Calculated properties

tetragonal CsAlTiSiO₆ [I4₁/a, No. 88], temperature: 300 by Boltzmann equation in PET-MAD, on a structure that the potential relaxed and DFT didn't -> orientationally averaged κ_ph at T = 300 K from the BTE with MLIP force constants 1.10 W/m·K, largest principal value of the lattice thermal conductivity tensor at 300 K (machine learning interatomic potential, phonon BTE) 1.12 W/m·K, lattice thermal conductivity along the least conductive direction at 300 K (BTE, machine-learned potential) 1.09 W/m·K, κ_ph anisotropy ratio (max/min, 300 K, MLFF + BTE) 1.02, mean lattice contribution to the thermal conductivity at 300 K with all elements monoisotopic (Boltzmann equation, machine-learnt potential) 1.10 W/m·K, mean frequency-normalised phonon linewidth at 300 K from MLIP-based Boltzmann transport 7.37 %
rhombohedral LiLuPt₂Be₈ [R3m, No. 160], temperature: 300 by Boltzmann equation in PET-MAD, on a structure that the potential relaxed and DFT didn't -> orientationally averaged κ_ph at T = 300 K from the BTE with MLIP force constants 3.56 W/m·K, largest principal value of the lattice thermal conductivity tensor at 300 K (machine learning interatomic potential, phonon BTE) 3.88 W/m·K, lattice thermal conductivity along the least conductive direction at 300 K (BTE, machine-learned potential) 2.93 W/m·K, κ_ph anisotropy ratio (max/min, 300 K, MLFF + BTE) 1.32, mean lattice contribution to the thermal conductivity at 300 K with all elements monoisotopic (Boltzmann equation, machine-learnt potential) 3.59 W/m·K, mean frequency-normalised phonon linewidth at 300 K from MLIP-based Boltzmann transport 1.54 %